DFT results

At the DFT (PBEsol) level, the neutral point defect v_Mo (next to 6 Mo and 2 Ti) in TiMo₃ in Cmmm, orthorhombic (36-atom host supercell, Mo-rich regime) shows a defect formation energy of 3.46 eV.
According to r2SCAN+D3(BJ)-ATM, the point defect Sb_Te (4-fold site) in K₆InTe₄Cl in P6₃mc, hexagonal (1/8 substitution) has a substitution energy of 2.31 eV.
According to DFT (LDA), BaMgAg in I4/mmm has a density of states within about 0.2 eV of the Fermi level of 0.747 states/eV per atom.
According to r2SCAN+SOC, a (110)-oriented surface of V₂WRh in P4/mmm, tetragonal (6.4-Å-thick slab) has a density of states within about 0.2 eV of the Fermi level of 1.178 states/eV per atom.
At the DFT (r2SCAN) level, the point defect W_V in L21 VNi₂Ga (1/8 substitution) shows a lattice constant a of 5.757 Å, a mean distance from the doped site to its 8 nearest neighbours of 2.518 Å and a change in volume per atom of 0.847 %.
According to N12-SX, the point defect P_N in Li₂UN₂ in P3̄m1, trigonal (1/18 substitution) has a net spin moment of the cell of 18 μB and a largest spin moment on one atom of 1.839 μB.
According to DFT (PBEsol), Au₃InBi in P3m1, trigonal has a density of states within about 0.4 eV of the Fermi level of 0.358 states/eV per atom.
At the DFT (r2SCAN) level, the point defect Ag_Pd (site 3 of 3) in Pd₅In₆ in C2/m, monoclinic (1/15 substitution) shows a lattice constant a of 8.015 Å, a lattice constant b of 13.60 Å, a lattice constant c of 4.581 Å, a mean distance from the doped site to its 14 nearest neighbours of 3.027 Å and a change in volume per atom of 0.608 %.
At the mBEEF level, Li substituting for Si in Ba3SiO5 in I4/mcm (1 in 4) shows a net spin moment of the cell of 3 μB and a largest spin moment on one atom of 0.444 μB.
According to MS-PBEl, Te substituting for Cu in stannite Cu2CdSnS4 in I-42m (1 in 8) (remark: doubtful: it includes the strain energy of another functional's geometry) has a substitution energy of 2.20 eV.
At the PBEsol+D3(BJ) level, the neutral point defect v_P (site 1 of 2) in B₃P₂As in P3m1, trigonal (24-atom simulation cell, with respect to the elemental phases) (remark: doubtful: it includes the strain energy of another functional's geometry) shows a defect formation energy of 5.29 eV.
At the hybrid DFT (HSE06) level, the point defect P_N in Y₂InN in R3̄m, rhombohedral (1/7 substitution) shows a density of states within about 0.4 eV of the Fermi level of 0.411 states/eV per atom.
At the DFT (r2SCAN) level, the point defect Pt_Cu (site 1 of 3) in AuCu₆Sn₅ in P6̄m2, hexagonal (1/18 substitution) shows a density of states within about 0.4 eV of the Fermi level of 0.342 states/eV per atom.
According to DFT (PBEsol), La₂CuSi in R3m, rhombohedral has a computed band gap of 0.00 eV.
According to HSE12s, the (10-10) surface of Sc3PtZn3Si2 in P-62m (22.5 Å film) (remark: doubtful: it includes the strain energy of another functional's geometry) has a surface energy of 1.65 J/m².
At the DFT (r2SCAN) level, the (11-20) surface of PtAgCu5Al in R3m (8.3 Å film) shows a work function of 4.79 eV.
According to DFT (PBEsol), the neutral point defect v_P in CaMnNiP₂ in I4̄m2, tetragonal (supercell size: 25 atoms) has a density of states within about 0.4 eV of the Fermi level of 0.614 states/eV per atom, a spin polarisation near the Fermi level of -0.97 %, a net spin moment of the cell of 5.128 μB and a largest spin moment on one atom of 2.685 μB.
At the hybrid DFT (HSE06) level, TaPd₁₁Sn₄ in Ama2, orthorhombic (well-separated dopants) shows a computed gap between filled and empty levels of 0.000 eV.
According to r2SCAN+SOC, the (110) surface of Y4HfN5 in I4/m (16.0 Å film) (remark: doubtful: it includes the strain energy of another functional's geometry) has a surface energy of 1.86 J/m².
According to DFT (r2SCAN), Pd substituting for Ir (next to 1 Fe and 7 Ga) in FeIr6Ga5 in C2/m (1 in 12) has a lattice constant a of 7.677 Å, a lattice constant b of 12.43 Å, a lattice constant c of 4.134 Å, a mean distance from the doped site to its 8 nearest neighbours of 2.652 Å and a change in volume per atom of 0.610 %.
According to r2SCAN+rVV10, a (101̄1)-oriented surface of Sc₄S in R3̄m, rhombohedral (8.8-Å-thick slab) (remark: doubtful: the cells may differ in a second way, such as a distortion that only some of them made, so their differences needn't come from the stated change) has a density of states within about 0.2 eV of the Fermi level of 1.285 states/eV per atom.
According to hybrid DFT (HSE06), a (010)-oriented surface of Sc₅ZrRh₆ in Cmmm, orthorhombic (20.2-Å-thick slab) (remark: doubtful: it includes the strain energy of another functional's geometry) has a surface energy of 1.69 J/m².
According to DFT (r2SCAN), I substituting for Se (next to 4 Cu) in Cu4TeSe5 in Pmmn (1 in 20) has a lattice constant a of 7.766 Å, a lattice constant b of 8.351 Å, a lattice constant c of 6.604 Å, a mean distance from the doped site to its 4 nearest neighbours of 2.668 Å and a change in volume per atom of 2.146 %.
At the HSE12s level, a (112̄0)-oriented surface of SrGaSi in P6̄m2, hexagonal (16.6-Å-thick slab) shows a density of states within about 0.2 eV of the Fermi level of 0.268 states/eV per atom.
According to TM, the point defect Sb_S (site 2 of 3) in In₂S₃ in P1, triclinic (1/21 substitution) has a net spin moment of the cell of 0.998 μB and a largest spin moment on one atom of 0.182 μB.
At the SCAN+rVV10 level, a (001)-oriented surface of SrPdSi in P2₁3, cubic (13.0-Å-thick slab) shows a density of states within about 0.2 eV of the Fermi level of 0.471 states/eV per atom.
According to TM, Ba2Au6Tl5In in Pm has a density of states within about 0.4 eV of the Fermi level of 0.404 states/eV per atom.
At the DFT (PBEsol) level, Nb₂WSi₂ in P4/mbm, tetragonal shows a bulk modulus of 227 GPa.
At the HSE06+D3 level, Sn₂Mo₂S₅Se₃ in Cm, monoclinic shows a mean spacing of the layers of 6.396 Å.
According to DFT (r2SCAN), the point defect Si_Ga in BaPd₃Ga₂ in P6/mmm, hexagonal (1/12 substitution) has a lattice constant a of 5.833 Å, a lattice constant c of 3.915 Å, a mean distance from the doped site to its 6 nearest neighbours of 2.495 Å and a change in volume per atom of -0.114 %.
According to hybrid DFT (HSE06), Sc₆Al₂O in Fm3̄m, cubic has a density of states within about 0.4 eV of the Fermi level of 0.795 states/eV per atom, a shear modulus (Hill average) of 51.70 GPa, a Young's modulus (Hill average) of 128.7 GPa, an elastic constant C11 of 129.0 GPa, an elastic constant C12 of 61.39 GPa and an elastic constant C44 of 68.71 GPa.
According to DFT (r2SCAN), the point defect Zn_Fe in FeNiGa₂ in P4/mmm, tetragonal (1/8 substitution) has a density of states within about 0.4 eV of the Fermi level of 0.474 states/eV per atom, a spin polarisation near the Fermi level of -23.09 %, a net spin moment of the cell of 14.39 μB and a largest spin moment on one atom of 2.547 μB.